Computed values

Sc-Co-Ru-Sn compound Sc3CoRu2Sn3 (space group P-62m) by r²SCAN → mean combined spin moment of each Co atom and the polarization it induces 1.02 Bohr magnetons
PuIBrF (space group R3m) by r2SCAN+rVV10 → magnitude of the Pu spin magnetic moment with spin-orbit coupling 4.31 Bohr magnetons, total spin magnetization with SOC 4.84 μB per formula unit
hafnium silicide (HfSi2) (space group Fddd) by r²SCAN → principal EFG component Vzz at the Hf site 6.73 ×10²¹ V/m², electric field gradient asymmetry η at the hafnium nucleus 0.52, absolute value of the nuclear quadrupole coupling constant of hafnium 549 MHz, highest pure quadrupole resonance frequency of hafnium 114 MHz, principal EFG component Vzz at the Si site -3.98 ×10²¹ V/m², electric field gradient asymmetry η at the silicon nucleus 0.18
TlCuO (space group I-4m2) by r²SCAN → average QTAIM charge of Tl 0.61 e, average QTAIM charge of Cu 0.54 e, average QTAIM charge of O -1.15 e
LaMgIn2 (space group Fm-3m) by r²SCAN → reflectivity at 450 nm 59 %, reflectivity at 550 nm 61 %, reflectivity at 633 nm 65 %, reflectivity at 650 nm 67 %
GeV4Te4S4 (space group F-43m) by r2SCAN shifted to the HSE06 gap → 589 nm absorption coefficient due to k-conserving transitions 36 per μm, ideal PCE at 0.5 μm absorber thickness (direct transitions only) 3.8 %
rhodium copper germanide (RhCuGe) (space group P4/nmm) by r²SCAN → imaginary part of the interband dielectric function at 3 eV 12, imaginary part of the interband dielectric function at 5 eV 8.6
C14H12Br4Hg2N4 (space group P-1) by r2SCAN+rVV10 → mean Hg Bader volume 22.8 Å³, mean C Bader volume 10.5 Å³, mean N Bader volume 11.9 Å³, mean H Bader volume 6.3 Å³, mean Br Bader volume 37.3 Å³